| Crystal | Symmetry | Theory | Energy of formation [eV per atom] | observed |
|---|---|---|---|---|
| yttrium orthoaluminate | R32 | MACE-MPA-0+D3(BJ) (machine-learned potential) | -3.33 | YAlO3 (perovskite, Pnma): formation enthalpy -1813.4 kJ/mol, or -3.7589 eV/atom (298 K) |